Computed values

r2SCAN+D3(BJ)-ATM+SOC run on HfZrSn2S8 (C2/m) (remark: doubtful: it includes the strain energy of another functional's geometry) finished: formation energy = -1.16 eV/atom
DFT-LDA run on Pb4SeTe3 (Cmmm) finished: formation energy = -0.39 eV/atom
DFT (r2SCAN) run on ZnSnCl6 (R-3) finished: formation energy = -1.14 eV/atom
DFT (r2SCAN) run on Pb2SeS (C2/m) finished: formation energy = -0.68 eV/atom